Computed values

KBC3F5 in P21/c
functional: r²SCAN
nearest neighbours (C–F): 1.34 Å
nearest neighbours (C–C): 1.37 Å
nearest neighbours (B–F): 1.41 Å
nearest neighbours (K–F): 2.60 Å

C8H10Cl3PTi in P-1
functional: r2SCAN+rVV10
nearest neighbours (C–H): 1.08 Å
nearest neighbours (C–C): 1.40 Å
nearest neighbours (C–P): 1.77 Å
nearest neighbours (Ti–Cl): 2.23 Å

FeON in I4/mmm
functional: r²SCAN
nearest neighbours (N–N): 1.14 Å
nearest neighbours (Fe–N): 1.88 Å
nearest neighbours (Fe–O): 2.10 Å

Mg14CoSn in P-6m2
functional: r²SCAN
nearest neighbours (Mg–Co): 2.98 Å
nearest neighbours (Mg–Mg): 3.03 Å
nearest neighbours (Mg–Sn): 3.13 Å

SrZn2GaGe in I4mm
functional: r²SCAN
nearest neighbours (Ga–Ge): 2.54 Å
nearest neighbours (Zn–Ga): 2.57 Å
nearest neighbours (Sr–Ge): 3.28 Å

Nb3WMo in C2/m
functional: r²SCAN
nearest neighbours (W–W): 2.73 Å
nearest neighbours (Nb–Mo): 2.75 Å

Tl3Cu2SnBr9 in P-3m1
functional: r2SCAN+rVV10
nearest neighbours (Cu–Br): 2.53 Å
nearest neighbours (Sn–Br): 2.70 Å
nearest neighbours (Tl–Br): 3.40 Å

LaSc3Al8 in R3m
functional: r²SCAN
nearest neighbours (Al–Al): 2.67 Å
nearest neighbours (Sc–Al): 3.12 Å
nearest neighbours (La–Al): 3.19 Å

C8H20AlNO in P-1
functional: r2SCAN+rVV10
nearest neighbours (H–C): 1.09 Å
nearest neighbours (N–O): 1.46 Å
nearest neighbours (Al–O): 1.86 Å

RhAu5Zn8 in I-4
functional: r²SCAN
nearest neighbours (Rh–Zn): 2.55 Å
nearest neighbours (Au–Zn): 2.62 Å

C6H6AgNO4 in P21/c
functional: r2SCAN+rVV10
nearest neighbours (O–H): 0.97 Å
nearest neighbours (C–H): 1.08 Å
nearest neighbours (C–O): 1.26 Å
nearest neighbours (O–N): 1.31 Å
nearest neighbours (C–C): 1.37 Å
nearest neighbours (Ag–O): 2.19 Å

La3Co2Ga2 in Immm
functional: r²SCAN
nearest neighbours (Co–Co): 2.24 Å
nearest neighbours (Co–Ga): 2.49 Å
nearest neighbours (La–Co): 2.97 Å
nearest neighbours (La–Ga): 3.18 Å

Li3ErAs2 in P-3m1
functional: r²SCAN
nearest neighbours (Li–As): 2.52 Å
nearest neighbours (Li–Li): 2.62 Å
nearest neighbours (Er–As): 2.94 Å

NHS2O4F2 in P21
functional: r2SCAN+rVV10
nearest neighbours (N–H): 1.03 Å
nearest neighbours (S–O): 1.41 Å
nearest neighbours (S–F): 1.55 Å

WSb2O6 in P-1
functional: r²SCAN
nearest neighbours (W–O): 1.79 Å
nearest neighbours (Sb–O): 1.99 Å

Sc3MgN in Cm
functional: r²SCAN
nearest neighbours (Sc–N): 2.21 Å
nearest neighbours (Sc–Sc): 3.06 Å
nearest neighbours (Sc–Mg): 3.19 Å